First-principles data

r2SCAN meta-GGA gives Al6 Mg2 Zn1 [C2/m, #12] a mean distance d_avg of the 17 nearest atoms from the Mg site of 3.254 Å.